rearranged OH-terminated amorphous InGaZnO4 after adsorption of 6.9 HCl/nm², 1.16 nm² cell by r2SCAN+rVV10 (remark: a rebuilt layer, which a real surface needn't reach; one patch of a glass that a learned potential made) => ΔE_vac vs. the unmodified surface (referenced to the potential deep in the slab) 1.71 eV
O diffusion along the coincidence interface of Mo(110) with Si-terminated 3C-SiC(111), matched at 6:5 surface cells, rotated by 19.5°, SiC strained by 2.3% and 0.2% by DFT-PBEsol (remark: the same calculation in r2SCAN missed its lab check; an idealized interface; the path in the bulk is nearly flat, and its top is unsure) => minimum activation energy over directions, referenced to bulk diffusion 1.44 eV, activation energy of the triple product sδD_gb minus that of bulk diffusion (easiest direction) -0.61 eV
gas-phase oxidative addition of SiHCl3 to MoCl4 to form MoH(SiCl3)Cl4 by PW6B95-D3(BJ)//ωB97X-D3(BJ) (remark: the same calculation in ωB97M-V missed its lab check on transition metals' reaction enthalpies) => enthalpy change of the reaction at 298 K 126.6 kJ/mol
a-In–Ga–Zn–O with cation ratio In:Ga:Zn = 2:3:1, Ga atom (neighbours O at 1.81, 1.87 and 1.89 Å; H at 1.61 Å; nearest metal Zn at 3.01 Å; 1.61 Å from the defect) at an O vacancy holding one H (charge +1; as H on metal; the missing O was bonded to 2 In, 1 Ga and 1 Zn; nearest metals Ga at 2.1 Å, In at 2.2 Å, Zn at 2.3 Å, In at 2.9 Å and Ga at 3.5 Å) by HSE06 on r2SCAN geometries (remark: such values missed their lab check; a learned potential made the glass) => ⁷¹Ga NMR quadrupolar coupling parameter C_Q 22.3 MHz, quadrupolar asymmetry 0.61
the product complex of the gas-phase protolysis Ta((CH3)3CN)(N(CH3)2)3 + CH3OH → Ta((CH3)3CN)(N(CH3)2)2(CH3O) + HN(CH3)2, singlet by ωB97X-D3(BJ) => r(H–N) for the bond made in the reaction 1.02 Å, Mayer bond order for the hydrogen–nitrogen bond established in the course of the reaction 0.95
alpha-Al2O3 (R-3c), Ge on Al's site next to Zn on Al's site, charge +1, spin 1/2, about C1 symmetry, nucleus: O with 3 Al at 1.87 to 1.94 Å and 1 Zn at 2.08 Å, 2.58 Å from the atom with the most spin by DD-PBE0 on HSE06 geometries => Fermi contact hyperfine coupling a_iso of ¹⁷O -32.8 MHz, A_dip(¹⁷O) (A∥ = A_iso + 2A_dip) -38.1 MHz, ¹⁷O quadrupole coupling constant -4.18 MHz, Voronoi atomic spin population ρ 0.225 electrons
SiCl3 adsorbed on silicon-terminated NiSi2(111) after deposition of 13.0 at./nm² of silicon, 1.15 nm² cell by optB88-vdW//rev-vdW-DF2 (remark: the same calculation in rev-vdW-DF2 missed its lab check on clean surfaces; the surface itself rearranges) => formation energy w.r.t. HCl(g) + SiH4(g) + H2(g) -3.64 eV, change in E_ads with respect to the pristine surface (positive = less strongly bound) -0.16 eV
initially clean (010) facet of α-phase MoO3 with HBr adsorbed to a surface density of 3.1 × 10¹⁴ molecules/cm², 1.29 nm² cell by r2SCAN+rVV10 (remark: a rebuilt layer, which a real surface needn't reach; the slab may be too thin) => Bader charge averaged over added bromine atoms that each bind 1 Mo and sit over 0.6 Å below one or more of those -0.43 e, avg. Br-Mo bond length (added Br bonded to 1 Mo, ≥1 of them over 0.6 Å above it) 2.538 Å
rock-salt magnesia, Ni substitutional on Mg (Ni_Mg), charge -1, spin 1/2, about D2h symmetry, nucleus: Ni with 6 O at 2.15 to 2.26 Å, part of the defect and with the most spin by DD-PBE0 on HSE06 geometries (remark: transition-metal guests' couplings missed their lab check; the orbital term is left out, and may be large) => b(⁶¹Ni) (A∥ = a_iso + 2b) -94.6 MHz
Al(C2H5)3* + RuCl2(CO)3* → Al(C2H5)3Cl* + RuCl(CO)3* step on the (110) surface of RuAl with mixed Al/Ru termination by harmonic transition-state theory on r2SCAN+rVV10//rev-vdW-DF2 (remark: the same calculation in rev-vdW-DF2 missed its lab check on barriers; the barrier may be too low, as DFT didn't follow the whole path; the slab's lower magnetic state isn't used) => log₁₀(k_1/s⁻¹), forward step, per site with θ = 1 for each adsorbed reactant, T = 200 °C -0.7, log₁₀(k_1/s⁻¹), forward step, per site with θ = 1 for each adsorbed reactant, T = 300 °C 1.7, log₁₀(k_1/s⁻¹), forward step, per site with θ = 1 for each adsorbed reactant, T = 400 °C 3.3
InAlP2 (P-4m2) with 3.12% Te substitution for P (6.8×10²⁰ cm⁻³), ordered alloy, periodic array of neutral dopants, at the undoped r2SCAN lattice, no spin-orbit coupling by TASK on r2SCAN geometries (remark: not checked against measurements) => ε_F − ε_c for rigid undoped-host bands at matched electron concentration 0.159 eV, electronic density of states at E_F from the undoped band structure, rigidly filled with the same number of conduction electrons 4.7e+21 per eV per cm³
α-cristobalite SiO2(101) slab with 4.9 single Si–OH groups per square nanometer of surface, reaction O-SiHCl2* + OH → O-SiCl2(OH)* + H (ligand's substitution by a radical; following O-H* + SiHCl3 → O-SiHCl2* + HCl; the grafted Si is bonded to one O of the surface), 1.63 nm² cell by HSE06-D3(BJ)//r2SCAN+rVV10 (remark: not checked against measurements) => energy of the separated products relative to the separated reactants -1.90 eV
MoF6* → MoF5* + F* on the Si-terminated Mo3Si(110) surface with 3.0 N(CH3)2/nm² preadsorbed, 1.35 nm² cell by optB88-vdW//rev-vdW-DF2 (remark: the same calculation in rev-vdW-DF2 missed its lab check on clean surfaces' barriers; the layer rearranges into a higher form than its reference, and a lower one may exist; any barrier to entering the layer is left out) => apparent activation energy relative to the gas-phase reactant -1.64 eV
β-gallia (C2/m), Ti-Si pair (Ti_Ga–Si_Ga), charge +1, spin 1/2, on the Ga site with 4 O at a mean 1.84 Å and the Ga site with 6 O at a mean 2.00 Å, about Cs symmetry by DD-PBE0 on HSE06 geometries => integrated spin density summed over all Ga sites 0.02 electrons, integrated spin density summed over all O sites 0.08 electrons, integrated spin density summed over all Si sites 0.00 electrons, integrated spin density summed over all Ti sites 0.90 electrons
amorphous InZnO_x (In/Zn = 1/3), Zn atom (bonded to 4 O at 1.94 to 2.04 Å), defect-free, quenched sample 5 by DFT (r2SCAN) (remark: such values missed their lab check; a learned potential made the glass; the sign means little, as η is near 1) => QCC C_Q for Zn-67 13.0 MHz, quadrupolar asymmetry 0.95
first intermediate (INT1) of the Zr(OH)3-OZr(OH)3 + HF2⁻ reaction in water (Zr–O bond cleavage, cluster model of ZrO2), 3 further explicit waters, etchant at 1 mol/L, a path on which the metal first binds the new group; at this point: with the bond whole and a new group other than water on the metal by ωB97M-V/SMD//B3LYP-D4 => Wiberg bond index of the Zr–O bond to the leaving group 0.46
cubic yttrium(III) oxide, H-Al pair (H_i–Al_Y), charge 0, spin 1/2, on the Y site with 6 O at a mean 2.28 Å, about C1 symmetry, nucleus: O with 1 H at 1.90 Å and 3 Y at 2.19 to 2.21 Å, 1.9 Å from the atom with the most spin by hybrid DFT (HSE06) (remark: this charge is never the stable one) => ¹⁷O HFC principal value A_ii (lowest in magnitude) -25.8 MHz, intermediate-magnitude principal value of the ¹⁷O hyperfine tensor -26.7 MHz, largest-magnitude principal value of the ¹⁷O hyperfine tensor -154 MHz, core contribution to the ¹⁷O Fermi contact term 36.6 MHz
OsSi (osmium monosilicide) (Pm-3m), disorder due to antisite defects, long-range order parameter 0.75, where 1 is ordered and 0 random, begun with parallel moments by LDA on PBEsol geometries (remark: run without spin, though such a defect may be magnetic; the lattice partly rebuilt itself on relaxing; relaxed without spin) => Fermi-level DOS per atom 0.27 states/(eV atom), E − E_perfect per atom 0.222 eV per atom
the reaction BH2N(C(CH3)(NCH3))(CH3)* → Me-amd* + BH2* on Ni(111), Me-amd: N,N'-dimethylacetamidinate by optB88-vdW//rev-vdW-DF2 (remark: the same calculation in rev-vdW-DF2 missed its lab check; a lower, chelated state may have been missed) => intrinsic activation energy of the surface step, from the adsorbed reactant 0.84 eV
Rh(CH2CHCH2)(CO)2 on the Si-terminated RhSi(011) surface (MnP type, axes b < a < c) with a precoverage of 20.2 Rh per nm², 1.58 nm² cell by optB88-vdW//rev-vdW-DF2 (remark: the same calculation in rev-vdW-DF2 missed its lab check on clean surfaces; an adsorbed state may be short-lived; it may split as it lands) => adsorption energy E_ads (negative = bound) -4.47 eV, change in E_ads with respect to the pristine surface (positive = less strongly bound) -1.74 eV
gaseous C6HF5, name: pentafluorobenzene by binary-encounter-Bethe (BEB) theory on G0W0 levels//ωB97X-D3(BJ) (remark: not checked against measurements) => incident electron energy at maximum ionization cross section 101 eV
PdSi (palladium monosilicide) (Pnma), MnP-type structure, axes b < a < c, in tension along [001], other stresses relaxed by DFT (r2SCAN) => ε_trans (⊥ load, ⊥ [100]) at ε_axial = +15% -10.9 %, ε_trans (⊥ load, ⊥ [100]) at ε_axial = +17.5% -12.4 %, ε_trans (⊥ load, ⊥ [100]) at ε_axial = +20% -14.1 %
(-111) face of monoclinic-phase HfO2 hydroxylated to 2.3 terminal and 2.3 bridging OH nm⁻² with 2.3 coadsorbed H2O nm⁻², F atom (in C5HF6O2; bonded to C; one of 6 alike) of reacted hexafluoroacetylacetone (enol) (split into C5HF6O2 (on Hf) and H (on O)), coverage 0.76 per nm² by r2SCAN+rVV10 (remark: other products may be lower) => interatomic distance between bonded F and C atoms 1.34 Å, z − z(top heavy atom of the adsorbate-free surface) 4.2 Å
reaction Ni(CH3CH(CH2)CH3)Cl* → NiCl* + CH3CH(CH2)CH3* on Al-terminated NiAl(100) by r2SCAN+rVV10//rev-vdW-DF2 (remark: the same calculation in rev-vdW-DF2 missed its lab check; the saddle has no imaginary mode on a rigid slab) => intrinsic activation energy of the surface step, from the adsorbed reactant 0.51 eV